Formula, Functional, Result
oxygen on a monolayer of Ta on Rh on Ta(110) at -2% strain, the mean of r²SCAN and BEEF-vdW, O adsorption energy at 1/4 ML -5.10 eV; O adsorption energy from 1/4 to 1/2 ML -4.72 eV; energy of swapping the top two layers under oxygen 1.1 eV/atom
"one Si atom migrating along the O-Sn-O linkage (Sn in place of Si⁴⁺) around site 9 at the interface of SiO2 with (110)-oriented silicon (model B, Si-O-Si angles 130° and 122°)", "r²SCAN (VASP, relaxed, arrangements: 3, force limit: 0.015, spin orbit: False)", energy change in the hop -2.32 eV